DFT (r2SCAN) run on PbAlLa2 in Amm2 finished: lowest optical-branch frequency at the BZ center (negative for an imaginary mode) = 76.94 cm^-1
DFT (r2SCAN) run on ordered Zn0.5Cd0.5Cl2 in P2221 finished: lowest optical-branch frequency at the BZ center (negative for an imaginary mode) = 28.58 cm^-1, ε∞ (isotropic average) = 2.841, orientationally averaged refractive index in the long-wavelength limit = 1.685
PET-MAD-S 1.6+D3(BJ) (machine-learned potential) run on δ-TaNO, (001) biaxial strain, ε∥ = -4.5%, ε⊥ = 0 finished: lowest optical-branch frequency at the BZ center (negative for an imaginary mode) = -102.0 cm^-1
DFT (PBEsol) run on CdPbS2 in R3m finished: lowest optical-branch frequency at the BZ center (negative for an imaginary mode) = -25.05 cm^-1
DFT (PBEsol) run on RhTi2 in I4/mmm, -3% uniaxial deformation along [001], cell otherwise fixed finished: lowest optical-branch frequency at the BZ center (negative for an imaginary mode) = 186.9 cm^-1
PET-OMat-S (machine-learned potential) run on InHf5 in P-62m finished: lowest optical-branch frequency at the BZ center (negative for an imaginary mode) = 66.93 cm^-1
DFT (r2SCAN) run on AlPd3 in Pm-3m finished: lowest optical-branch frequency at the BZ center (negative for an imaginary mode) = 123.2 cm^-1
DFT (PBEsol) run on ZnTaGe2 in P4/mmm finished: lowest optical-branch frequency at the BZ center (negative for an imaginary mode) = -68.95 cm^-1
DFT (PBEsol) run on PtCoGe2Si2 in R-3m finished: lowest optical-branch frequency at the BZ center (negative for an imaginary mode) = 74.38 cm^-1, ρab (phonon-limited, 300 K) = 16.13 μΩ-cm, c-axis ρe-ph at room temperature = 22.86 μΩ-cm, λe-ph = 0.365, average distance an electron travels between collisions at room temperature = 9.991 nm
hybrid DFT (HSE06) run on MnCs2Cl5Br in I4mm finished: lowest optical-branch frequency at the BZ center (negative for an imaginary mode) = 41.64 cm^-1
Stillinger-Weber (force field) run on Zn3Cd2S2Te3 in R3m, (0001) biaxial strain, ε = +2.4% finished: lowest optical-branch frequency at the BZ center (negative for an imaginary mode) = 35.87 cm^-1
rev-vdW-DF2 run on tetradymite-type Te2Bi2Se in R-3m finished: lowest optical-branch frequency at the BZ center (negative for an imaginary mode) = 37.96 cm^-1
PET-OMat-S (machine-learned potential) run on In4NP2As in P-4m2 finished: lowest optical-branch frequency at the BZ center (negative for an imaginary mode) = 47.74 cm^-1
DFT (PBEsol) run on InCd2AgS4 in I-42m, external pressure of 6 GPa finished: lowest optical-branch frequency at the BZ center (negative for an imaginary mode) = 18.37 cm^-1
rVV10 run on MgCaSbCl in R-3m finished: lowest optical-branch frequency at the BZ center (negative for an imaginary mode) = 60.82 cm^-1
PET-OMat-S+D3(BJ) (machine-learned potential) run on ordered Ba0.8Ca0.2S in I4/mmm finished: lowest optical-branch frequency at the BZ center (negative for an imaginary mode) = 26.69 cm^-1
PET-OMAD-S (machine-learned potential) run on HfSc2MgN4 in P2/m, +3% [100] uniaxial strain finished: lowest optical-branch frequency at the BZ center (negative for an imaginary mode) = 114.7 cm^-1
PBEsol+D3(BJ) run on MgLiP in R-3m finished: lowest optical-branch frequency at the BZ center (negative for an imaginary mode) = 142.0 cm^-1
PET-MAD-S 1.6 (machine-learned potential) run on magnesium molybdate (MgMoO4) in I41/a finished: lowest optical-branch frequency at the BZ center (negative for an imaginary mode) = 90.30 cm^-1
DFT (r2SCAN) run on Au3Rb2KCs3Cl3 in Cm finished: lowest optical-branch frequency at the BZ center (negative for an imaginary mode) = 29.15 cm^-1, ε∞ (isotropic average) = 2.974, orientationally averaged refractive index in the long-wavelength limit = 1.724
DFT (PBEsol) run on RbCsSbF5 in Amm2, (100) biaxial strain, ε = -0.8% finished: lowest optical-branch frequency at the BZ center (negative for an imaginary mode) = 24.70 cm^-1, ε∞ (isotropic average) = 2.481, orientationally averaged refractive index in the long-wavelength limit = 1.575
DFT (r2SCAN) run on Cu2ThK2S4 in C2/m finished: lowest optical-branch frequency at the BZ center (negative for an imaginary mode) = 73.22 cm^-1
DFT (PBEsol) run on ZnCa2O2I2 in C2/m finished: lowest optical-branch frequency at the BZ center (negative for an imaginary mode) = 55.14 cm^-1, ε∞ (isotropic average) = 4.740, Tr(κL)/3 at room temperature = 1.742 W/m·K, isotopically pure lattice thermal conductivity κ_pure at room temperature, averaged over x, y and z = 1.752 W/m·K, orientationally averaged refractive index in the long-wavelength limit = 2.177
DFT (PBEsol) run on ordered GaAs0.5Sb0.5 in Cm, +3% [100] uniaxial strain finished: lowest optical-branch frequency at the BZ center (negative for an imaginary mode) = 47.53 cm^-1